First-principles data

- gaseous Ga(CH2Ph)Cl2, name: (benzyl)dichlorogallium: binary-encounter-Bethe (BEB) theory on G0W0 levels//ωB97X-D3(BJ) (remark: not checked against measurements) 10 eV total electron ionisation (EI) cross-section 0.266 Å², 12 eV total electron ionisation (EI) cross-section 1.09 Å², 15 eV total electron ionisation (EI) cross-section 4.14 Å², 20 eV total electron ionisation (EI) cross-section 10.0 Å², 30 eV total electron ionisation (EI) cross-section 18.2 Å², 50 eV total electron ionisation (EI) cross-section 24.6 Å²
- cubic Y2O3 (Ia-3), Al on Y's site next to F on O's site, charge -1, C1 symmetry, local vibrational mode: the highest of 2: r2SCAN (remark: the structure may be metastable in r2SCAN) mode kinetic energy fraction on O at 1.82 Å from the defect's Al 0.22, kinetic energy distribution (KED) fraction for the Al atom in the defect 0.21, mode kinetic energy fraction on O at 1.83 Å from the defect's Al 0.18, mode KE fraction on one nearby O 0.05, mode kinetic energy fraction on O at 1.86 Å from the defect's Al 0.02, angular deviation from ⟨110⟩ of the motion of the aluminum atom in the defect 10 deg
- monoclinic HfO2 (P21/c), F on O's site next to Zr on Hf's site, charge +1, on the O site with 3 Hf at 2.04 to 2.14 Å, atom: F with 2 Hf at 2.15 to 2.18 Å, 1 Zr at 2.30 Å and 6 O at 2.50 to 2.78 Å, part of the defect: r2SCAN ground-state Bader charge of F -0.79 e
- a-In$_{2}$O$_{3}$, In atom (bonded to 5 O; 3.94 Å from the defect) at an O vacancy holding two H (charge 0; as two H on metals; the missing O was bonded to 4 In; nearest metals In at 2.1 Å, In at 2.2 Å, In at 2.4 Å, In at 2.9 Å and In at 3.9 Å): LAK on r²SCAN geometries (remark: such values missed their lab check, which had only other elements; a learned potential made the glass; the sign means little, as η is near 1) C_Q(¹¹⁵In) -159 MHz
- gaseous Bi(NMe2)2, name: bis(dimethylamido)bismuth: binary-encounter-Bethe (BEB) theory on G0W0 levels//ωB97X-D3(BJ) (remark: not checked against measurements) 50 eV total electron ionisation (EI) cross-section 22.4 Å², 70 eV total electron ionisation (EI) cross-section 23.2 Å², 100 eV total electron ionisation (EI) cross-section 22.1 Å², 200 eV total electron ionisation (EI) cross-section 17.1 Å², 500 eV total electron ionisation (EI) cross-section 9.81 Å², 1000 eV total electron ionisation (EI) cross-section 5.89 Å²
- the aqueous cleavage of the Si-Ge bond of Si(GeH3)(OH)2-GeH3 (a cluster model of SiGe) by HF, no further explicit waters, etchant at 1 mol/L, direct path with no adduct: PBE0-D3(BJ)/SMD//B3LYP-D4 (remark: this method missed its lab check; the change with temperature is unreliable; ωB97M-V's barriers for Ge and SiGe are far above those from measured etch rates) lg(k/s⁻¹) per bond from Eyring theory at 80 °C and c(etchant) = 1 mol/L -10.7
- cubic CoAl (Pm$\bar{3}$m, cubic), compressed along the [111] axis, cell otherwise free to relax: RPBE compressive load per unit instantaneous area at 12% axial shortening 67.8 GPa, compressive load per unit instantaneous area at 14% axial shortening 86.7 GPa, compressive load per unit instantaneous area at 16% axial shortening 108.3 GPa
- wurtzite AlN, Hf–Y defect pair ($\mathrm{Hf_{Al}}$–$\mathrm{Y_{Al}}$), charge 0, spin 1/2, about C1 symmetry, nucleus: Al with 4 N at 1.85 to 1.92 Å, 3.07 Å from the atom with the most spin: HSE06 (remark: the isotropic part lacks core polarization) isotropic component of the aluminum-27 hyperfine interaction 3.94 MHz, ²⁷Al dipolar hyperfine coupling b (A$_{∥}$ = a$_{iso}$ + 2b) 5.54 MHz
- unsupported 6-cation-layer ZrO$_{2}$ (001) slab cleaved from the tetragonal P42/nmc phase, clean slab, indexed to a 3.6 × 3.6 × 5.2 Å bulk cell: r²SCAN+rVV10 (remark: not checked against measurements; it may have no barrier to the lower form; only metastable) γ$_{surf}$ (mean of both faces) 1.65 J m-2, relative energy ΔE referenced to monoclinic P21/c bulk 504.2 meV per cation, energy relative to the most stable structure found for this film 9 meV per cation, abs. face-to-face vacuum-level offset 0.00 eV
- reaction of the HF$_{2}$⁻ anion with SiF$_{3}$–OSi(OH)$_{3}$ (model compound for SiO$_{2}$) that cleaves the Si–O linkage in water, 6 additional explicit water molecules, 1 M etchant, associative pathway, not the lowest path found: LC-ωPBE-D3(BJ)/SMD//B3LYP-D4 (remark: this method missed its lab check; rough, as a constrained structure stands in for a saddle) effective activation Gibbs energy at 25 °C (maximum rise above the lowest preceding minimum, reactants included) 39.0 kJ/mol
- gas-phase dissociative electron attachment e⁻ + Ru(vtms)(CO)4 → Ru(CO)4⁻ + SiMe3(vinyl), vtms: vinyltrimethylsilane: ωB97M-V//ωB97X-D3(BJ) (remark: not checked against measurements) thermochemical onset at 0 K -0.39 eV
- amorphous InGaZnO_x (In/Ga/Zn molar ratio 1/2/1), H atom (neighbours Ga at 1.58 Å (which has 3 O), Ga at 1.99 Å (3 O); nearest O at 2.66 and 2.67 Å) at an O vacancy holding one H (charge 0; as H on metal; the missing O was bonded to 2 Ga and 1 Zn; nearest metals Ga at 1.7 Å, Ga at 1.9 Å, Zn at 2.6 Å, Ga at 3.0 Å and Ga at 3.2 Å): LAK on r²SCAN geometries (remark: a learned potential made the glass; it may ionize in a larger cell; this form is never the stable one in HSE06) integrated s spin density within the atom's PAW sphere 0.004 electrons
- (001)-oriented polar orthorhombic HfO$_{2}$ (space group Pca2_1) between short-circuited (110)-oriented molybdenum electrodes, 8 cation planes thick, bcc Mo strained to fit the film, abrupt single-domain model, polarization counted from cubic fluorite, with 1/2 O removed for each outermost cation at its top interface, polarized away from the top interface: r²SCAN+rVV10 (remark: not checked against measurements) polarisation perpendicular to the film for its central atomic structure at E = 0, relative to Fm-3m fluorite 59.2 μC cm⁻², electric flux density at the center of the film 61.2 μC cm⁻², ε$_{zz}$ at the film center (relative to bulk at the same in-plane lattice) -0.3 %, mean bulk cation–anion polar displacement along the out-of-plane direction 0.29 Å
- LaAlO$_{3}$ (amorphous), one Ne atom, at one cell's bottleneck, in a ring of 1 Al, 3 La and 4 O atoms, centred 1.43 Å from the nearest atom of the undisturbed glass, closest contact Ne to O 2.36 Å: transition-state theory on r²SCAN+rVV10 (remark: not checked against measurements; a learned potential made the glass; bonds of the glass change; the top is approximate, as no saddle converged; uncertain by an order of magnitude or more; a real film may be far more permeable) decimal logarithm of the permeability P (mol m⁻¹ s⁻¹ Pa⁻¹) of that simulation cell in the dilute-gas limit at 25 °C -49.7, decimal logarithm of the permeability P (mol m⁻¹ s⁻¹ Pa⁻¹) of that simulation cell in the dilute-gas limit at 200 °C -36.4, decimal logarithm of the permeability P (mol m⁻¹ s⁻¹ Pa⁻¹) of that simulation cell in the dilute-gas limit at 400 °C -29.6
- on Ru(0001), the step Ru(cyclo-C(CHCH$_{3}$)CHCHCHCHCH)(a) → Ru(a) + cyclo-C(CHCH$_{3}$)CHCHCHCHCH(a): harmonic transition-state theory on RPBE//rev-vdW-DF2 (remark: an adsorbate's ring lies on the surface, and has nearly left its metal) base-10 logarithm of the forward reaction rate constant in s⁻¹ at 200 °C 7.9, base-10 logarithm of the forward reaction rate constant in s⁻¹ at 300 °C 8.7, base-10 logarithm of the forward reaction rate constant in s⁻¹ at 400 °C 9.2
- HfZrO4 (Pc), La on Hf's site next to Y on Hf's site, polar orthorhombic phase, Hf and Zr in alternate (001) planes, charge -1, spin 1/2, about C1 symmetry, nucleus: Zr with 7 O at 2.03 to 2.28 Å, 2.07 Å from the atom with the most spin: PBEsol on HSE06 geometries (remark: this charge is never the stable one; the isotropic part is numerically unsure by about 3 MHz; the isotropic part lacks core polarization) ⁹¹Zr isotropic hyperfine coupling constant 10.6 MHz
- 3C-GaP, Rh atom occupying a Ga lattice site ($\mathrm{Rh_{Ga}}$), μ$_{tot}$(q = +1) = 1 μB, μ$_{tot}$(q = 0) = 0 μB: DD-r²SCAN (remark: the spin is unsure; a lower electronic state was found; such values missed their lab check) reorganisation energy λ for q = +1, starting at the q = 0 equilibrium geometry 0.26 eV, S$_{HR}$ in charge state +1, from the geometry of charge state 0 24, effective phonon frequency ħΩ for charge state +1 in the +1/0 configuration coordinate diagram 10 meV, reorganisation energy λ for q = 0, starting at the q = +1 equilibrium geometry 0.26 eV, S$_{HR}$ in charge state 0, from the geometry of charge state +1 17, effective phonon frequency ħΩ for charge state 0 in the +1/0 configuration coordinate diagram 15 meV
- tetragonal InAlP$_{2}$ (P$\bar{4}$m2, tetragonal), Ta atom occupying an In lattice site ($\mathrm{Ta_{In}}$): HSE06 shortest Ta–P bond length, q = -1 2.45 Å, magnitude of the Ta displacement from its lattice site for defect charge -1 0.02 Å
- reaction of the OH⁻ anion with Si(GeH$_{3}$)(OH)$_{2}$–GeH$_{3}$ (model compound for SiGe) that cleaves the Si–Ge linkage in water, microsolvated by 2 extra waters, 1 mol/L etchant, associative route: r²SCAN-D4/SMD//B3LYP-D4 (remark: this method missed its lab check) reactant-complex free energy at 25 °C, referenced to the free reactants -30.9 kJ/mol, ΔG of TS1 for Si-O bond formation at 25 °C with respect to the separate reactants 24.8 kJ/mol, free energy of intermediate 1 (adduct) at 25 °C with respect to the separated reactants -12.2 kJ/mol, ΔG(separated reactants → Int2) at 25 °C, with the bond cleaved and a new substituent on the central atom -50.7 kJ/mol, ΔG(TS3, H transfer) vs. separated reactants at 25 °C -51.5 kJ/mol, ΔG of the product complex vs. separated reactants (25 °C) -118.1 kJ/mol
- displacement of one H$_{2}$O from aqueous [Mn(H$_{2}$O)$_{6}$]³⁺ by SO$_{4}$²⁻ to form [Mn(SO$_{4}$)(H$_{2}$O)$_{5}$]⁺, ligand, in any protonation state: sulfate: PBE0-D3(BJ)/SMD//B3LYP-D4 with 12 explicit outer waters (remark: the same calculation in ωB97M-V/SMD missed its lab check; the method's mean absolute error on like measurements is 3.3 log units) binding constant expressed as log10 K at 25 °C 11.1
- bare (0001) surface of α-Al$_{2}$O$_{3}$, surface Al atom (bonded to 3 O, and to Cl of the adsorbate; 0.4 Å above the adsorbate-free surface's top heavy atom; Al-O 1.72 to 1.76 Å, Al-adsorbate Cl 2.20 Å) beside intact adsorbed SnCl4, at a coverage of 0.73/nm²: HSE06 ΔSCF on r²SCAN+rVV10 geometries (remark: its lab check passed, but had no case like this; partly dissociated, with a bond stretched by over 18%; at best metastable, as a reacted form is lower) Al 2p3/2 CLS relative to the substrate component -0.25 eV
- tetragonal HfSiO$_{4}$ (I4$_{1}$/amd, tetragonal), Ti interstitial migration, path: the lowest for long-range travel along one line, charge +4: r2SCAN (remark: depends on the cell's size; a rival form or path lies close; not checked against measurements) lowest principal component of the activation elastic dipole tensor, transition state minus the orientation average of the ground state (positive if the crystal expands) -5.0 eV, intermediate principal component of the activation elastic dipole, saddle point minus orientation-averaged ground state (positive if it expands the crystal) -4.5 eV, largest principal value of the saddle-point elastic dipole tensor relative to the orientationally averaged ground-state dipole tensor (positive for lattice expansion) 9.0 eV
- amorphous InZnO_x (In/Zn = 1/1), O atom (bonded to 3 In and 1 Zn; 2.49 Å from the defect) at interstitial H (charge -1; as a hydroxyl; nearest metals In at 2.5 Å, In at 2.7 Å, In at 2.8 Å, In at 2.8 Å and In at 3.1 Å): r2SCAN (remark: such values missed their lab check; a learned potential made the glass; it may ionize in a larger cell; metals trap two of the electrons, and in HSE06 such forms are almost never as stable as charge +1) C_Q(¹⁷O) -1.80 MHz, η (EFG) 0.55
- Pt(111): H$_{2}$O$_{2}$* → 2 OH*: r²SCAN+rVV10//rev-vdW-DF2 (remark: the same calculation in rev-vdW-DF2 missed its lab check) reaction barrier measured from the adsorbed reactant 0.14 eV, apparent activation energy relative to the gas-phase reactant -0.52 eV